Computed values

We ran r²SCAN+rVV10 on SiMe3Cl adsorbed on bare β-Si3N4(0001) (non-dissociative adsorption, θ = 0.67 nm⁻²) (remark: not checked against measurements; the surface is metastable, as it has a lower form; at best metastable, as a reacted form is lower in r2SCAN+rVV10) and found that its E_ad (negative values indicate attraction to the surface) is -1.26 eV.
When MoO2I2* on Si-terminated Mo3Si(110) is calculated with detailed balance with unit sticking on optB88-vdW//rev-vdW-DF2 (remark: the same calculation in rev-vdW-DF2 missed its lab check on binding energies), the log10 of the rate constant for desorption in s⁻¹ at 200 °C is -21.4, the log10 of the rate constant for desorption in s⁻¹ at 300 °C is -14.4 and the log10 of the rate constant for desorption in s⁻¹ at 400 °C is -9.5.
When a Ga atom (bonded to 6 O; 3.69 Å from the defect) at interstitial H (charge +1; as a hydroxyl; nearest metals Ga at 2.3 Å, Zn at 2.5 Å, Ga at 2.5 Å, Ga at 2.5 Å and Zn at 2.8 Å) in amorphous multicomponent oxide with In, Ga and Zn cations in a mole ratio of 1:4:1 is calculated with HSE06 on r²SCAN geometries (remark: such values missed their lab check; a learned potential made the glass), the ⁷¹Ga quadrupole coupling constant (C_Q) is 11.6 MHz.
We ran PBEsol on rescaled r²SCAN geometries on a free-standing 1.24 nm thick (111) film of Cu [Fm-3m] (6 atomic layers, with 9 N atoms/nm² adsorbed in an ordered layer on the top face, 300 K, current along [1-21]) (remark: not checked against measurements) and found that its ballistic Landauer conductance per unit width at μ − E_F = -0.2 eV is 13.7 G₀/nm, its ballistic Landauer conductance per unit width at μ − E_F = -0.1 eV is 14.3 G₀/nm, its ballistic Landauer conductance per unit width at μ − E_F = +0.1 eV is 12.9 G₀/nm and its ballistic Landauer conductance per unit width at μ − E_F = +0.2 eV is 11.7 G₀/nm.
When an isolated pair of neutral H and Li atoms (lowest electronic state found, head-on collision, by centre-of-mass energy) is calculated with scalar-relativistic MP2 (remark: not checked against measurements; less sure, as one determinant describes the pair poorly), the distance of closest approach r_0 at E = 30 eV is 0.3947 Å.
When the bond-breaking step H2O* → OH* + H* on fluorine-precovered iridium (111), 13.6 F nm⁻² (supercell area of 1.03 nm²) is calculated with harmonic transition-state theory on optB88-vdW//rev-vdW-DF2 (remark: the same calculation in rev-vdW-DF2 missed its lab check on clean surfaces' barriers), the log10(k_f/s⁻¹) at 200 °C is -5.9, the log10(k_f/s⁻¹) at 300 °C is -2.5, the log10(k_f/s⁻¹) at 400 °C is -0.1 and the log10 of the site-normalized backward rate constant in s⁻¹ at unit coverages, 300 °C is 8.6.
When Ar on a lattice site in molybdenum [Im-3m] is calculated with r²SCAN + defect scattering theory, the residual resistivity per atomic percent in the dilute limit is 8.57 μΩ cm per at.%.
We ran HSE06 ΔSCF on r²SCAN geometries on an O atom (of a hydroxyl; neighbours Zn at 1.96 Å (which has 4 O), Zn at 1.99 Å (4 O), Zn at 2.16 Å (5 O); H at 0.990 Å; 0.99 Å from the defect) at an O vacancy holding two H (charge +2; as one H on metal and a hydroxyl; the missing O was bonded to 2 Ga and 1 Zn; nearest metals Ga at 1.8 Å, Zn at 1.9 Å, Ga at 2.4 Å, In at 2.8 Å and Zn at 3.6 Å) in amorphous InGaZnO4 (cooled at 270 K/ps) (remark: a learned potential made the glass; includes a lasting rearrangement of the glass; without the cell's charged background, about 0.2 eV higher per unit of positive charge) and found that its E_B(O 1s) − ⟨E_B(O 1s, defect-free film)⟩ is 2.07 eV.